| Compound | Symmetry | Functional | Mean distance from Ca to its 5 nearest neighbours [Å] |
|---|---|---|---|
| monoclinic Ca$_2$WO$_5$ | C2 | r²SCAN | 2.322 |